{"formula": "α-cristobalite SiO2(101) slab bearing 4.9 single silanols (≡Si-OH) per square nanometer of surface", "case": "band of the O-H stretch of hydrogen-bonded OH bonded to Si (one mode per cell) at the reacting site after the step O-HfCl3* + MeOH → O-HfCl2(OMe)* + HCl (earlier: HfCl4 binds at O-H and loses Cl as HCl), 1.6 nm² cell", "xc": "r2SCAN+rVV10", "remark": "the product may have lower forms", "mean length of the bonds involved in the stretch [Å]": 0.980, "longitudinal Cartesian force constant between the bonded atoms [eV/Å²]": 40.7, "H···O hydrogen bond distance [Å]": 1.80}
{"formula": "(0001) surface of β-Si3N4 bearing 6.0 NH2 and 6.0 NH per square nanometer", "case": "band of the N-H stretch of hydrogen-bonded NH2 bonded to Si (the lower in wavenumber of 2 such; one mode per cell) at the reacting site after the step N-Hf(NH2)(NMe2)2* + NH3 → N-Hf(NH2)2(NMe2)* + HNMe2 (earlier: Hf(NMe2)4 binds at N-H and loses NMe2 as HNMe2, then NH3 replaces the grafted group's NMe2 with NH2, releasing HNMe2), 1.5 nm² cell", "xc": "rev-vdW-DF2", "remark": "the product may have lower forms", "mean length of the bonds involved in the stretch [Å]": 1.031}
{"formula": "a-InGaZnO4 with 6.9 surface OH sites per nm²", "case": "band of the Ga-O stretch of OH bonded to Ga (one mode per cell) at the reacting site before the step O-SiH2(NHtBu)* + H2O → O-SiH2(OH)* + tBuNH2 (earlier: SiH2(NHtBu)2 binds at O-H and loses NHtBu as tBuNH2), 1.2 nm² cell", "xc": "PBEsol", "remark": "one small patch, and a learned potential made the glass", "mean length of the bonds involved in the stretch [Å]": 1.828}